When calcite-type vanadium borate(10$\bar{1}$4) surface [R$\bar{3}$c] is calculated with r2SCAN, the ionization energy is 5.26 eV.

When CdI2-type vanadium(II) chloride(0001) surface is calculated with r2SCAN+rVV10, the ionization energy is 5.41 eV.

When Cs$_{2}$RbAg$_{3}$P$_{2}$(0001) surface [R$\bar{3}$m] is calculated with r2SCAN+rVV10, the ionization energy is 2.26 eV.

When Bi$_{2}$MgTe$_{4}$(0001) surface [R$\bar{3}$m] is calculated with r2SCAN, the ionization energy is 5.43 eV.

When the (001) surface of ScGe3Te6 [P-1] is calculated with r2SCAN+rVV10, the ionization energy is 5.30 eV.

When Sc$_{2}$UO$_{6}$(110) surface [P4$_{2}$/mnm] is calculated with r2SCAN, the ionization energy is 7.40 eV.

When Ca$_{4}$GeN$_{4}$(100) surface [C2/c] is calculated with r2SCAN, the ionization energy is 2.80 eV.

We ran r2SCAN+rVV10 on wurtzite-stannite Cu$_{2}$MgSiS$_{4}$(010) surface and found that its ionization energy is 5.31 eV.

We ran r2SCAN+rVV10 on the (100) face of germanium telluride (GeTe) [Pnma] and found that its ionization energy is 4.51 eV.

When CaRh$_{2}$O$_{4}$(100) surface [Pnma] is calculated with r2SCAN, the ionization energy is 2.35 eV.

We ran r2SCAN+rVV10 on ZrSnO$_{3}$(0001) surface [R$\bar{3}$] and found that its ionization energy is 5.27 eV.

We ran r2SCAN on Lu$_{2}$ZrO$_{5}$(110) surface [Cmcm] and found that its ionization energy is 5.73 eV.

When K$_{4}$Ta$_{3}$NbO$_{12}$(10$\bar{1}$4) surface [R$\bar{3}$m] is calculated with r2SCAN, the ionization energy is 4.66 eV.

We ran r2SCAN on the (001) surface of NaC10NF14 [P-1] and found that its ionization energy is 6.32 eV.

When the (311) surface of Sr2AlNbO6 [Fm-3m] is calculated with r2SCAN+rVV10, the ionization energy is 5.16 eV.

When the Au2ThF8(01-1) surface [#2] is calculated with r2SCAN+rVV10, the ionization energy is 9.22 eV.

We ran r2SCAN on the (010) face of gadolinium borate (GdBO$_{3}$) [C2/c] and found that its ionization energy is 6.19 eV.

We ran r2SCAN+rVV10 on the (111) surface of K3AlF6 [Fm-3m] and found that its ionization energy is 5.97 eV.

When the (10$\bar{1}$0) face of cesium auride oxide (Cs$_{3}$AuO) [P6$_{3}$/mmc] is calculated with r2SCAN, the ionization energy is 2.98 eV.

When Lu$_{3}$Mg$_{2}$CrS$_{8}$(01$\bar{1}$2) surface [R$\bar{3}$m] is calculated with r2SCAN, the ionization energy is 6.03 eV.

When MgHg$_{4}$S$_{5}$(100) surface [I$\bar{4}$] is calculated with r2SCAN+rVV10, the ionization energy is 5.93 eV.

We ran r2SCAN+D4 on the (010) face of bismuth triazide (Bi(N$_{3}$)$_{3}$) [P$\bar{1}$] and found that its ionization energy is 7.31 eV.

We ran r2SCAN on orthorhombic gadolinium indate(121) surface and found that its ionization energy is 6.21 eV.

When the (010) face of calcium tantalum oxynitride (CaTaO$_{2}$N) [Pmc2$_{1}$] is calculated with r2SCAN, the ionization energy is 5.42 eV.

When Zn$_{2}$VN$_{3}$(100) surface [Cmc2$_{1}$] is calculated with r2SCAN+rVV10, the ionization energy is 5.47 eV.

We ran r2SCAN+rVV10 on LiLuW$_{2}$O$_{8}$(100) surface [P2/c] and found that its ionization energy is 7.44 eV.

We ran r2SCAN on ScGaO$_{3}$(11$\bar{2}$0) surface [P6$_{3}$cm] and found that its ionization energy is 6.68 eV.

When the (100) surface of SrCaGe [Pnma] is calculated with r2SCAN, the ionization energy is 2.24 eV.

We ran r2SCAN+rVV10 on the Ag3AuTe2(110) surface [#214] and found that its ionization energy is 4.69 eV.

We ran r2SCAN on Y$_{2}$IrO$_{6}$(10$\bar{2}$) surface [P2$_{1}$/c] and found that its ionization energy is 6.49 eV.

We ran r2SCAN on BaGa$_{2}$Sb$_{2}$O$_{7}$(0001) surface [R32] and found that its ionization energy is 4.54 eV.

When CsTlMnCl$_{4}$(001) surface [P4/nmm] is calculated with r2SCAN+U+rVV10, the ionization energy is 5.14 eV.